compound	symmetry	system	theory	remark	result
theta-Al$_2$O$_3$	-	fluorine substituting for oxygen neighboring an oxygen vacancy, charge 0, spin 1/2, on the O site with 3 Al at a mean 1.83 Å and the O site with 3 Al at a mean 1.79 Å, about C1 symmetry, nucleus: O with 3 Al at 1.78 to 1.84 Å, 3.39 Å from the atom with the most spin	r2SCAN on HSE06 geometries	-	¹⁷O quadrupolar coupling constant C$_Q$ 2.54 MHz; Voronoi spin population of the atom 0.032 electrons
AlN (aluminum nitride)	-	lithium substituting for aluminum neighboring oxygen substituting for nitrogen, charge 0, spin 1/2, about Cs symmetry, nucleus: O with 3 Al at 1.86 to 1.88 Å and 1 Li at 2.03 Å, part of the defect, 3.42 Å from the atom with the most spin	r2SCAN on HSE06 geometries	-	¹⁷O quadrupolar coupling constant C$_Q$ 2.44 MHz; Voronoi spin population of the atom 0.002 electrons
quartz-type GeO$_2$	-	aluminum substituting for germanium neighboring interstitial hydrogen, charge +1, spin 1/2, about C1 symmetry, nucleus: O with 1 Al at 1.82 Å and 1 Ge at 1.83 Å, with the most spin	r2SCAN on HSE06 geometries	HSE06, which gave the structure, may spread the hole too far	¹⁷O quadrupolar coupling constant C$_Q$ -8.91 MHz; Voronoi spin population of the atom 0.648 electrons
monoclinic HfO$_2$	-	tungsten substituting for hafnium neighboring interstitial oxygen, charge +1, spin 1/2, about C1 symmetry, nucleus: O with 3 Hf at 2.05 to 2.11 Å, 4.35 Å from the atom with the most spin	DD-PBE0 on HSE06 geometries	this charge is never the stable one; the sign means little, as η is near 1	¹⁷O quadrupolar coupling constant C$_Q$ 0.87 MHz
orthorhombic Si$_2$N$_2$O	Cmc2$_1$	aluminum substituting for silicon neighboring antisite oxygen on the nitrogen sublattice, charge +1, spin 1/2, about C1 symmetry, nucleus: O with 2 Si at 1.73 Å and 1 Al at 1.85 Å, part of the defect, 2.89 Å from the atom with the most spin	r2SCAN on HSE06 geometries	-	¹⁷O quadrupolar coupling constant C$_Q$ 5.02 MHz; Voronoi spin population of the atom -0.002 electrons
monoclinic ZrO2	P21/c	Sc on Zr's site next to interstitial H, charge +1, spin 1/2, about C1 symmetry, nucleus: O with 3 Zr at 2.06 to 2.17 Å, 2.8 Å from the atom with the most spin	r2SCAN on HSE06 geometries	a lower, rearranged state exists	¹⁷O quadrupolar coupling constant C$_Q$ 0.72 MHz; Voronoi spin population of the atom 0.038 electrons
ordered Hf$_{0.5}$Zr$_{0.5}$O$_2$	Pc	gallium substituting for hafnium neighboring scandium substituting for hafnium, polar orthorhombic phase, Hf and Zr in alternate (001) planes, charge -1, spin 1/2, about C1 symmetry, nucleus: O with 1 Ga at 2.00 Å, 1 Zr at 2.34 Å and 1 Sc at 2.41 Å, with the most spin	r2SCAN on HSE06 geometries	this charge is never the stable one	¹⁷O quadrupolar coupling constant C$_Q$ -11.7 MHz; Voronoi spin population of the atom 0.749 electrons
MgO (magnesium oxide)	-	fluorine substituting for oxygen neighboring titanium substituting for magnesium, charge +1, spin 1, about C4v symmetry, nucleus: O with 6 Mg at 2.09 to 2.11 Å, 4.69 Å from the atom with the most spin, mean of 4 alike	r2SCAN on HSE06 geometries	-	¹⁷O quadrupolar coupling constant C$_Q$ 0.11 MHz; Voronoi spin population of the atom 0.001 electrons
β-Ga$_2$O$_3$	-	germanium substituting for gallium neighboring magnesium substituting for gallium, charge +1, spin 1/2, on the Ga site with 4 O at a mean 1.84 Å and the Ga site with 6 O at a mean 2.00 Å, about C1 symmetry, nucleus: O with 3 Ga at 1.91 to 2.04 Å, 2.34 Å from the atom with the most spin	r2SCAN on HSE06 geometries	-	¹⁷O quadrupolar coupling constant C$_Q$ -1.88 MHz; Voronoi spin population of the atom 0.368 electrons
tetragonal HfSiO$_4$	I4$_1$/amd	iron substituting for hafnium, charge -2, spin 2, about D2d symmetry, nucleus: O with 1 Si at 1.60 Å and 1 Hf at 2.03 Å, 2.39 Å from the atom with the most spin, mean of 4 alike	r2SCAN on HSE06 geometries	-	¹⁷O quadrupolar coupling constant C$_Q$ -3.14 MHz; Voronoi spin population of the atom 0.031 electrons
tetragonal SrTiO3	I4/mcm	Mg on Ti's site next to interstitial H, charge 0, spin 1/2, about C1 symmetry, nucleus: O with 1 H at 1.82 Å, 1 Ti at 1.86 Å, 1 Mg at 2.07 Å and 3 Sr at 2.71 to 2.92 Å, 2.76 Å from the atom with the most spin	r2SCAN on HSE06 geometries	this charge is never the stable one; some of the distortion may be the host's own	¹⁷O quadrupolar coupling constant C$_Q$ 1.09 MHz; Voronoi spin population of the atom 0.065 electrons
wurtzite ZnO	P63mc	Ag on Zn's site next to interstitial H, charge +1, spin 1/2, about Cs symmetry, nucleus: O with 4 Zn at 1.96 to 2.04 Å, 3.09 Å from the atom with the most spin	r2SCAN on HSE06 geometries	sensitive to the k-mesh	¹⁷O quadrupolar coupling constant C$_Q$ 0.47 MHz; Voronoi spin population of the atom 0.014 electrons
alpha-quartz SiO$_2$	-	tin substituting for silicon neighboring interstitial copper, charge 0, spin 1/2, about C1 symmetry, nucleus: O with 1 Si at 1.61 Å, 1 Cu at 1.97 Å and 1 Sn at 2.10 Å, 2.1 Å from the atom with the most spin	DD-PBE0 on HSE06 geometries	this charge is never the stable one; the sign means little, as η is near 1	¹⁷O quadrupolar coupling constant C$_Q$ -4.34 MHz
rutile TiO$_2$	-	molybdenum substituting for titanium, charge 0, spin 1, about C2h symmetry, nucleus: O with 3 Ti at 1.94 to 1.97 Å, 5.44 Å from the atom with the most spin, mean of 2 alike	r2SCAN on HSE06 geometries	-	¹⁷O quadrupolar coupling constant C$_Q$ 1.31 MHz; Voronoi spin population of the atom 0.000 electrons
zircon (ZrSiO$_4$)	-	phosphorus substituting for silicon, charge -2, spin 1/2, about C1 symmetry, nucleus: O with 1 P at 1.83 Å and 2 Zr at 2.04 to 2.09 Å, 1.83 Å from the atom with the most spin	HSE06	this charge is never the stable one; the sign means little, as η is near 1	¹⁷O quadrupolar coupling constant C$_Q$ -2.88 MHz; asymmetry of the EFG tensor 0.92
rutile SnO$_2$	P4$_2$/mnm	fluorine substituting for oxygen neighboring gallium substituting for tin, charge +1, spin 1/2, about Cs symmetry, nucleus: O with 1 Ga at 2.18 Å and 2 Sn at 2.20 to 2.21 Å, with the most spin	r2SCAN on HSE06 geometries	-	¹⁷O quadrupolar coupling constant C$_Q$ -9.72 MHz; Voronoi spin population of the atom 0.742 electrons